Calculated properties

HfTiO4 [P-1]; r²SCAN; effective mass of the hole polaron 4.9 m_e
La2SeS2 [Immm]; r2SCAN+rVV10 and r2SCAN; effective mass of the hole polaron 1.5 m_e
SiSe2 [P21/c]; r2SCAN+rVV10 and r2SCAN; effective mass of the hole polaron 1.7 m_e
AgPN2 [I-42d]; r²SCAN; effective mass of the hole polaron 2.2 m_e
Cu₂ZnGeSe₂S₂ [Pmn2₁, orthorhombic]; r²SCAN; effective mass of the hole polaron 0.58 m_e
CsTe2O6 [R-3m]; r²SCAN; effective mass of the hole polaron 1.4 m_e
ZnInAlSe₄ [I4̄, tetragonal]; r2SCAN+rVV10 and r2SCAN; effective mass of the hole polaron 0.88 m_e
KZnP [P6₃/mmc, hexagonal]; r²SCAN; effective mass of the hole polaron 0.52 m_e
spinel CdRh₂O₄; r²SCAN; effective mass of the hole polaron 4.1 m_e
Ga2Te3 [Cc]; r2SCAN+rVV10 and r2SCAN; effective mass of the hole polaron 0.34 m_e
Sr₂InGaS₅ [Cmc2₁, orthorhombic]; r²SCAN; effective mass of the hole polaron 3.4 m_e
MgZnS₂ [Pmn2₁, orthorhombic]; r²SCAN; effective mass of the hole polaron 1.7 m_e
Cu2MgSnS4 [I-42m]; r²SCAN; effective mass of the hole polaron 0.98 m_e
TlAgS [Pnma, orthorhombic]; r²SCAN; effective mass of the hole polaron 1.1 m_e
Ga₄GeSb₂Te [I4̄2m, tetragonal]; r2SCAN+rVV10 and r2SCAN; effective mass of the hole polaron 0.26 m_e
PbHfS3 [Pnma]; r²SCAN; effective mass of the hole polaron 1.3 m_e
Ca₆AlN₅ [P6₃/mcm, hexagonal]; r²SCAN; effective mass of the hole polaron 4.4 m_e
SrSnOTe [Pnma]; r2SCAN+rVV10 and r2SCAN; effective mass of the hole polaron 0.95 m_e
MgCdZn₂S₄ [I4̄2m, tetragonal]; r²SCAN; effective mass of the hole polaron 1.4 m_e
Tm₂OS₂ [P2₁/c, monoclinic]; r²SCAN; effective mass of the hole polaron 1.6 m_e
Ag₂In₂SeS₃ [C2, monoclinic]; r2SCAN+rVV10 and r2SCAN; effective mass of the hole polaron 0.55 m_e
Y2ScInS6 [R3]; r²SCAN; effective mass of the hole polaron 1.5 m_e
ZnGa₂Se₂S₂ [C2, monoclinic]; r²SCAN; effective mass of the hole polaron 0.73 m_e
LaAgSnTe₃ [P2₁/m, monoclinic]; r2SCAN+rVV10 and r2SCAN; effective mass of the hole polaron 0.38 m_e
ScInO₃ [R3̄, rhombohedral]; r²SCAN; effective mass of the hole polaron 6.8 m_e
Sr₃In₂P₄ [Pnnm, orthorhombic]; r2SCAN+rVV10 and r2SCAN; effective mass of the hole polaron 0.50 m_e
ScGa₃N₄ [Cm, monoclinic]; r²SCAN; effective mass of the hole polaron 2.7 m_e